DFT results

With LAK on r²SCAN geometries, we obtain for an O atom (bonded to 2 In, 1 Ga and 1 Zn at 1.85 to 2.51 Å) in non-crystalline InGaZnO₄ formed by cooling at 3 kelvin per picosecond (no defects, quench #3) (remark: such values missed their lab check; a learned potential made the glass; the sign means little, as η is near 1) a ¹⁷O quadrupole coupling constant (C_Q) of -3.61 MHz.